Calculated properties

r2SCAN+rVV10+SOC run on HfSnPtS6 (space group P312), sheet, 4 layers finished: electron affinity χ = 5.09 eV